First-principles data

Q: What does diffusion Monte Carlo on cohesion (with LDA's fixed nodes, against r2SCAN+rVV10) give for Ba3 Br4 Cl2 (P1, triclinic)?
A: The DMC correction to the cohesive energy is -0.11 eV per atom.

Task: estimate the diffusion Monte Carlo on cohesion (with LDA's fixed nodes, against r2SCAN+rVV10) result for the potassium sodium scandium iodide KNa2ScI6 (R3, rhombohedral).
Answer: DMC correction to the cohesive energy -0.05 eV per atom

Task: estimate the diffusion Monte Carlo on cohesion (with LDA's fixed nodes, against r2SCAN) result for Ba2 C3 O9 Sr1 (P63mc, hexagonal).
Answer: DMC correction to the cohesive energy -0.10 eV per atom

Q: What does diffusion Monte Carlo on cohesion (with LDA's fixed nodes, against r2SCAN) give for zabuyelite (Li2CO3)?
A: The DMC correction to the cohesive energy is -0.01 eV per atom.

Q: What does diffusion Monte Carlo on cohesion (with LDA's fixed nodes, against r2SCAN) give for the barium phosphide Ba5P4 (Cmce, orthorhombic)?
A: The DMC correction to the cohesive energy is -0.12 eV per atom.

Task: estimate the diffusion Monte Carlo on cohesion (with LDA's fixed nodes, against r2SCAN+rVV10) result for SbSiSe3 (R-3).
Answer: DMC correction to the cohesive energy -0.22 eV per atom

Task: estimate the diffusion Monte Carlo on cohesion (with LDA's fixed nodes, against r2SCAN) result for Al2 C1 S1 (R-3m, rhombohedral).
Answer: DMC correction to the cohesive energy 0.01 eV per atom

Task: estimate the diffusion Monte Carlo on cohesion (with LDA's fixed nodes, against r2SCAN) result for As2 Na8 Te1 (Immm, orthorhombic).
Answer: DMC correction to the cohesive energy 0.04 eV per atom

Task: estimate the diffusion Monte Carlo on cohesion (with LDA's fixed nodes, against r2SCAN+rVV10) result for KLi2Sb (Fm-3m).
Answer: DMC correction to the cohesive energy -0.06 eV per atom

Q: What does diffusion Monte Carlo on cohesion (with LDA's fixed nodes, against r2SCAN) give for c-Zr3N4 (I-43d)?
A: The DMC correction to the cohesive energy is 0.13 eV per atom.

Task: estimate the diffusion Monte Carlo on cohesion (with LDA's fixed nodes, against r2SCAN+rVV10) result for Sb3 Se6 Y1 (P21/m, monoclinic).
Answer: DMC correction to the cohesive energy -0.23 eV per atom

Task: estimate the diffusion Monte Carlo on cohesion (with LDA's fixed nodes, against r2SCAN+rVV10) result for Al1 Si1 Te3 (P-31m, trigonal).
Answer: DMC correction to the cohesive energy -0.09 eV per atom

Q: What does diffusion Monte Carlo on cohesion (with LDA's fixed nodes, against r2SCAN) give for Br1 H3 Li4 O3 (P21/m, monoclinic)?
A: The DMC correction to the cohesive energy is 0.09 eV per atom.

Task: estimate the diffusion Monte Carlo on cohesion (with LDA's fixed nodes, against r2SCAN) result for Ca5TeS4 (I4/mmm).
Answer: DMC correction to the cohesive energy -0.17 eV per atom

Q: What does diffusion Monte Carlo on cohesion (with LDA's fixed nodes, against r2SCAN) give for Al2 As2 O7 Sr1 (R32, rhombohedral)?
A: The DMC correction to the cohesive energy is -0.03 eV per atom.

Task: estimate the diffusion Monte Carlo on cohesion (with LDA's fixed nodes, against r2SCAN+rVV10) result for chalcopyrite MgSiAs2.
Answer: DMC correction to the cohesive energy -0.17 eV per atom

Q: What does diffusion Monte Carlo on cohesion (with LDA's fixed nodes, against r2SCAN+rVV10) give for ClF5 (Cmc21)?
A: The DMC correction to the cohesive energy is -0.35 eV per atom.

Q: What does diffusion Monte Carlo on cohesion (with LDA's fixed nodes, against r2SCAN+rVV10) give for Br1 Sb1 Se1 (Pnma, orthorhombic)?
A: The DMC correction to the cohesive energy is -0.15 eV per atom.

Task: estimate the diffusion Monte Carlo on cohesion (with LDA's fixed nodes, against r2SCAN) result for Ca2 Cl1 H3 (P-3m1, trigonal).
Answer: DMC correction to the cohesive energy -0.08 eV per atom

Q: What does diffusion Monte Carlo on cohesion (with LDA's fixed nodes, against r2SCAN+rVV10) give for the barium zirconium telluride BaZrTe3 (Pnma, orthorhombic)?
A: The DMC correction to the cohesive energy is -0.06 eV per atom.

Q: What does diffusion Monte Carlo on cohesion (with LDA's fixed nodes, against r2SCAN+rVV10) give for rocksalt MgO?
A: The DMC correction to the cohesive energy is -0.22 eV per atom.

Task: estimate the diffusion Monte Carlo on cohesion (with LDA's fixed nodes, against r2SCAN+rVV10) result for the strontium arsenide Sr3As4 (Fdd2, orthorhombic).
Answer: DMC correction to the cohesive energy -0.29 eV per atom

Q: What does diffusion Monte Carlo on cohesion (with LDA's fixed nodes, against r2SCAN) give for ordered MgTe0.75Se0.25 (Pmn21, orthorhombic)?
A: The DMC correction to the cohesive energy is 0.04 eV per atom.

Task: estimate the diffusion Monte Carlo on cohesion (with LDA's fixed nodes, against r2SCAN+rVV10) result for anti-Ruddlesden-Popper Ca4Sb2O (I4/mmm, tetragonal).
Answer: DMC correction to the cohesive energy -0.35 eV per atom

Q: What does diffusion Monte Carlo on cohesion (with LDA's fixed nodes, against r2SCAN+rVV10) give for matlockite-type BaBrF?
A: The DMC correction to the cohesive energy is -0.15 eV per atom.

Task: estimate the diffusion Monte Carlo on cohesion (with LDA's fixed nodes, against r2SCAN) result for RbAlSiO4 (Pna21).
Answer: DMC correction to the cohesive energy 0.06 eV per atom

Q: What does diffusion Monte Carlo on cohesion (with LDA's fixed nodes, against r2SCAN+rVV10) give for the barium calcium magnesium arsenide BaCaMgAs2 (Cmc21, orthorhombic)?
A: The DMC correction to the cohesive energy is -0.31 eV per atom.

Q: What does diffusion Monte Carlo on cohesion (with LDA's fixed nodes, against r2SCAN+rVV10) give for LiAlTe2 (I-42d)?
A: The DMC correction to the cohesive energy is -0.04 eV per atom.

Q: What does diffusion Monte Carlo on cohesion (with LDA's fixed nodes, against r2SCAN) give for Al4 C1 O4 (Cmc21, orthorhombic)?
A: The DMC correction to the cohesive energy is -0.05 eV per atom.

Task: estimate the diffusion Monte Carlo on cohesion (with LDA's fixed nodes, against r2SCAN) result for Ba3 N2 O12 Si6 (P-3, trigonal).
Answer: DMC correction to the cohesive energy -0.02 eV per atom

Task: estimate the diffusion Monte Carlo on cohesion (with LDA's fixed nodes, against r2SCAN) result for β-TeO3.
Answer: DMC correction to the cohesive energy -0.39 eV per atom

Q: What does diffusion Monte Carlo on cohesion (with LDA's fixed nodes, against r2SCAN) give for ordered K0.5Na0.5MgSi2O5F (C2/m, monoclinic)?
A: The DMC correction to the cohesive energy is 0.02 eV per atom.